Calculated properties

the reaction AlH3I* → AlH3* + I* on Al/Cu-terminated η2-CuAl(001) (axes b < c < a) by RPBE//rev-vdW-DF2 (remark: this method puts whole depositions too far uphill) → surface reaction energy ΔE, each adsorbate in its own cell 0.12 eV
the reaction Ti(N(CH3)2)2Cl2(g) + 2 SiH3N(CH3)2(g) → TiSi2(s) + 4 CH3NCH2(g) + 4 H2(g) + 2 HCl(g) by rev-vdW-DF2 (remark: this method missed its lab check, putting depositions too far uphill) → reaction energy without zero-point or thermal corrections 7.06 eV, free energy change of the reaction at 200 °C, 1 bar of each gas 2.01 eV, free energy change of the reaction at 300 °C, 1 bar of each gas 1.13 eV, free energy change of the reaction at 400 °C, 1 bar of each gas 0.24 eV
adsorbed SnCl4 on the distorted bare c-TaN(100) surface, undissociated, 0.65 molecules/nm² by vdW-DF2 (remark: the same calculation in r2SCAN+rVV10 missed its lab check; partly dissociated, with a bond stretched by over 18%; the thin slab distorts; the surface is metastable, as it has a lower form; at best metastable, as a reacted form is lower in r2SCAN+rVV10) → electronic adsorption energy ΔE_ads, exothermic negative -6.39 eV
3-atom W cluster adsorbed on Si(111) whose top Si atoms each carry one CH3, most favorable adsorption geometry found, cluster unreacted with the surface by DFT (PBEsol) (remark: the same calculation in r2SCAN+rVV10 missed its lab check; the intact adatom is only metastable; rests on an intact structure that is metastable against reacting with the surface) → binding energy per atom relative to isolated adatoms (positive = bound) 3.71 eV, E_detach (one atom to an isolated adatom) 5.45 eV
AlH(CH3)2* → AlH(CH3)* + CH3* step on Al-terminated Al3Ti(110) already holding 3.6 N(CH3)2* per nm², slab cell with a surface area of 1.4 nm² by r²SCAN+rVV10//rev-vdW-DF2 (remark: the same calculation in rev-vdW-DF2 missed its lab check on clean surfaces' barriers; the layer rearranges into a higher form than its reference, and a lower one may exist; an adsorbed state may be short-lived; it may split as it lands; the saddle has no imaginary mode on a rigid slab; the top lies below the separated reactants or products) → reaction barrier measured from the adsorbed reactant -0.02 eV
InGaZnO4 (indium gallium zinc oxide) (No. 10), native O interstitial paired with a native O interstitial, ordered-cation model, N↑ − N↓ equivalent to 1 μB at q = +1 and 0 μB at q = 0 by HSE06 hybrid DFT (remark: one charge is never the lowest (negative U); the pair isn't bound at some charges; from an extrapolated curve; such values missed their lab check) → relaxation energy in charge state +1, from the equilibrium geometry of charge state 0 1.12 eV
N3≡Ga• dangling bond near the HfO2/GaN(0001) interface, 0.7 Å into the GaN from interface 1, the Ga face, (0001), of GaN against HfO2, total charge 0, reaction: Ga-H → bare Ga + H on a nearby anion by RPBE (remark: one path at one site in one model; not checked against measurements) → Ea (forward) 1.73 eV
Ir(111)-(2×2) with 0.25 ML of O in fcc sites, Si atom (bonded to 3 H and N) of intact adsorbed SiH3(NEt2), θ = 0.98 nm⁻² by RPBE ΔSCF on r²SCAN+rVV10 geometries (remark: not checked against measurements; at best metastable, as a reacted form is lower) → core-level Si 2p3/2 binding-energy shift (relative to Si bonded to 3 H and N in gaseous SiH3(NEt2), after adding the adsorbate-free surface's work function) -0.25 eV
normal Si-O bond close to the Si(001)/Si4O5N2 interface, 1.4 Å into the amorphous Si4O5N2 from interface 1, total charge 0, reaction: among the atoms of Si-O + H2O, a step that breaks O-H and forms Si-O and O-H by r²SCAN+rVV10 (remark: one path at one site in one model; not checked against measurements) → initial-state energy relative to the isolated neutral site and gas-phase H2O -0.56 eV, FS energy referenced to the separated reactants, neutral site and gas-phase H2O 0.34 eV
Cu (copper) (No. 225), randomly distributed substitutional Pd on Cu sites, concentration of 5.8 per 100 host sites by DFT (PBEsol) → electronic density of states at the Fermi energy, N(EF) 0.30 states/(eV atom)
surface step H2O* + Br* → HBr* + OH* on an Mo(321) slab carrying 6.3 preadsorbed Br atoms per nm², slab cell with a surface area of 1.11 nm² by r²SCAN+rVV10//rev-vdW-DF2 (remark: not checked against measurements) → surface reaction energy ΔE, each adsorbate in its own cell 0.76 eV
TiN(100) (clean surface), Cl atom (bonded to W) of intact adsorbed WCl5, θ = 0.86 nm⁻² by r²SCAN+rVV10 → internuclear distance of the chlorine-tungsten bond 2.36 Å, perpendicular height above the outermost heavy atom of the adsorbate-free substrate 4.6 Å